{"formula": "single Hf atom on unsupported 1H-phase MoTe2 monolayer with one substitutional O at an upper-face Te site", "xc": "RPBE on r2SCAN+rVV10 geometries", "remark": "not checked against measurements; the top is a crossing of two electronic states; the atom pulls one of the sheet's from its place; from below, a trap on the path costs more to leave; assumes that the spin changes freely", "barrier to pass through the sheet from where it lands (from above) [eV]": 3.80, "barrier to pass through the sheet from where it lands (from below) [eV]": 0.21}
{"formula": "single Cs atom on unsupported 1H-phase WSe2 monolayer with one substitutional O at an upper-face Se site", "xc": "rev-vdW-DF2 on r2SCAN+rVV10 geometries", "remark": "not checked against measurements", "barrier to pass through the sheet from where it lands (from above) [eV]": 10.58, "barrier to pass through the sheet from where it lands (from below) [eV]": 9.98}
{"formula": "single Co atom on S-deficient freestanding monolayer 1T-PtS2, with a closest pair of S atoms removed from the top and bottom surfaces", "xc": "RPBE on r2SCAN+rVV10 geometries", "remark": "not checked against measurements; the empty opening is metastable; assumes that the spin changes freely; leaving the opening costs more", "barrier to pass through the sheet from where it lands [eV]": 0.59}
{"formula": "single Ca atom on unsupported 1H-phase TaS2 monolayer with one substitutional O at an upper-face S site", "xc": "rev-vdW-DF2", "remark": "not checked against measurements", "barrier to pass through the sheet from where it lands (from above) [eV]": 5.37, "barrier to pass through the sheet from where it lands (from below) [eV]": 4.90}
{"formula": "one Pb atom on suspended graphene with a V2 defect whose 4 dangling-bond atoms are exchanged alternately for N and O", "xc": "HSE06+rVV10 on r2SCAN+rVV10 geometries", "remark": "not checked against measurements", "barrier to pass through the sheet from where it lands [eV]": 2.95}
{"formula": "single Re atom on free-standing ML 1H-WSe2 with an in-plane Se divacancy, both vacancies in the top face at adjacent sites", "xc": "rev-vdW-DF2 on r2SCAN+rVV10 geometries", "remark": "not checked against measurements; assumes that the spin changes freely; leaving the opening costs more", "barrier to pass through the sheet from where it lands (from above) [eV]": 1.38, "barrier to pass through the sheet from where it lands (from below) [eV]": 1.08}
{"formula": "one Br atom on suspended 1H-WSe2 monolayer with a closest-spaced top–bottom pair of Se vacancies", "xc": "r2SCAN+rVV10", "remark": "r2SCAN+rVV10 missed the one such barrier measured; bonds of the sheet break open; new bonds form within the sheet; an electronic state is unsure; the atom probably desorbs more easily than it passes", "barrier to pass through the sheet from where it lands [eV]": 3.14}
{"formula": "1H-MoTe2 monolayer, free-standing, with one top-side Te point vacancy and one Re atom", "xc": "r2SCAN+rVV10", "remark": "not checked against measurements; the top is a crossing of two electronic states; from below, a trap on the path costs more to leave; assumes that the spin changes freely", "barrier to pass through the sheet from where it lands (from above) [eV]": 4.56, "barrier to pass through the sheet from where it lands (from below) [eV]": 0.10}
{"formula": "lone cadmium adatom on suspended monolayer graphene with a subnanometre one-ring pore (six C atoms removed) whose 6 edge atoms are each capped by one fluorine atom", "xc": "RPBE on r2SCAN+rVV10 geometries", "remark": "not checked against measurements", "barrier to pass through the sheet from where it lands [eV]": 3.60}
{"formula": "one Sr adatom on free-standing monolayer 1H-MoS2 with a 21.8° pentagon-heptagon tilt boundary containing Mo-Mo bonds", "xc": "rev-vdW-DF2 on r2SCAN+rVV10 geometries", "remark": "not checked against measurements; assumes that the spin changes freely", "barrier to pass through the sheet from where it lands [eV]": 6.69}
{"formula": "1H-MoSe2 monolayer, free-standing, with one top-side Se point vacancy and one Sr atom", "xc": "rev-vdW-DF2 on r2SCAN+rVV10 geometries", "remark": "not checked against measurements; assumes that the spin changes freely", "barrier to pass through the sheet from where it lands (from above) [eV]": 6.50, "barrier to pass through the sheet from where it lands (from below) [eV]": 4.86}
{"formula": "one Mg atom on free-standing pristine monolayer GaS", "xc": "rev-vdW-DF2 on r2SCAN+rVV10 geometries", "remark": "not checked against measurements; the highest hop lies on one face, not in the crossing", "barrier to pass through the sheet from where it lands [eV]": 1.45}
{"formula": "free-standing monolayer 1H-MoS2 at 6% biaxial tension with two S vacancies, one in each face and as close as possible, plus one adsorbed Li atom", "xc": "RPBE on r2SCAN+rVV10 geometries", "remark": "not checked against measurements", "barrier to pass through the sheet from where it lands [eV]": 1.83}
{"formula": "one Ga atom on free-standing monolayer 1H-MoS2 with O substituting both S atoms of one column", "xc": "HSE06+rVV10 on r2SCAN+rVV10 geometries", "remark": "not checked against measurements", "barrier to pass through the sheet from where it lands [eV]": 4.58}
{"formula": "one P atom on free-standing monolayer h-BN with an O-substituted single B vacancy (its 3 rim atoms replaced by O)", "xc": "r2SCAN+rVV10", "remark": "r2SCAN+rVV10 missed the one such barrier measured; bonds of the sheet break open; the atom probably desorbs more easily than it passes; assumes that the spin changes freely", "barrier to pass through the sheet from where it lands [eV]": 2.33}
{"formula": "one Ca atom on suspended single-layer 1H-WSe2 with two adjacent Se2 double vacancies, each an empty column", "xc": "rev-vdW-DF2 on r2SCAN+rVV10 geometries", "remark": "not checked against measurements; an electronic state is unsure; the highest hop lies on one face, not in the crossing; assumes that the spin changes freely; leaving the opening costs more", "barrier to pass through the sheet from where it lands [eV]": 2.12}
{"formula": "one Cl atom on a free-standing trigonal prismatic (1H) MoS2 monolayer with one top-plane S atom removed", "xc": "RPBE-D3(0) on r2SCAN+rVV10 geometries", "remark": "r2SCAN+rVV10 missed the one such barrier measured; bonds of the sheet break open; new bonds form within the sheet; the guest pulls one of the sheet's atoms from its place; the atom probably desorbs more easily than it passes; partly strain, at r2SCAN+rVV10's lattice constant", "barrier to pass through the sheet from where it lands (from above) [eV]": 6.47, "barrier to pass through the sheet from where it lands (from below) [eV]": 4.58}
{"formula": "one Cd atom on a free-standing 1H-WSe2 sheet missing one complete WSe_6 trigonal prism", "xc": "r2SCAN+rVV10", "remark": "not checked against measurements; the empty opening is metastable; the atom falls into the opening, which then holds it; leaving the opening costs more", "barrier to pass through the sheet from where it lands [eV]": 0.00}
{"formula": "one Sc atom on a substrate-free 1T-HfSe2 single layer with an isolated Se vacancy in the upper atomic plane of Se", "xc": "rev-vdW-DF2 on r2SCAN+rVV10 geometries", "remark": "not checked against measurements; may not be converged", "barrier to pass through the sheet from where it lands (from above) [eV]": 1.62, "barrier to pass through the sheet from where it lands (from below) [eV]": 1.62}
{"formula": "single Nb atom on Se-deficient freestanding monolayer 1T-HfSe2, with a closest pair of Se atoms removed from the top and bottom surfaces", "xc": "RPBE on r2SCAN+rVV10 geometries", "remark": "not checked against measurements; the empty opening is metastable", "barrier to pass through the sheet from where it lands [eV]": 1.43}
{"formula": "one H atom on free-standing monolayer h-BN with a four-atom hole (one N and its three neighbours) whose 6 rim atoms each carry one H", "xc": "RPBE-D3(0) on r2SCAN+rVV10 geometries", "remark": "r2SCAN+rVV10 missed the one such barrier measured; changing places with one of the sheet's atoms may be far easier; partly strain, at r2SCAN+rVV10's lattice constant", "barrier to pass through the sheet from where it lands [eV]": 0.14, "energy relative to the free atom (at the transition state for passing through) [eV]": 0.08, "energy relative to ½ H2 (at the transition state for passing through) [eV]": 2.37, "energy relative to an adatom on the pristine sheet (at the transition state for passing through) [eV]": 0.13}
{"formula": "one Sc atom on free-standing monolayer 1H-WSe2 with a vacancy of one W and three of its Se neighbours (cut from the upper face)", "xc": "rev-vdW-DF2 on r2SCAN+rVV10 geometries", "remark": "not checked against measurements; leaving the opening costs more", "barrier to pass through the sheet from where it lands (from above) [eV]": 0.48, "barrier to pass through the sheet from where it lands (from below) [eV]": 0.11}
{"formula": "one Cl atom on suspended 1H-WSe2 monolayer with a closest-spaced top–bottom pair of Se vacancies", "xc": "RPBE-D3(0) on r2SCAN+rVV10 geometries", "remark": "r2SCAN+rVV10 missed the one such barrier measured; bonds of the sheet break open; partly strain, at r2SCAN+rVV10's lattice constant", "barrier to pass through the sheet from where it lands [eV]": 3.20, "energy relative to the free atom (at the transition state for passing through) [eV]": 0.42, "energy relative to ½ Cl2 (at the transition state for passing through) [eV]": 1.72, "energy relative to an adatom on the pristine sheet (at the transition state for passing through) [eV]": 1.47}
{"formula": "one Re atom on free-standing monolayer h-BN with a Stone-Wales defect", "xc": "HSE06+rVV10 on r2SCAN+rVV10 geometries", "remark": "not checked against measurements", "barrier to pass through the sheet from where it lands (from above) [eV]": 3.11, "barrier to pass through the sheet from where it lands (from below) [eV]": 3.11}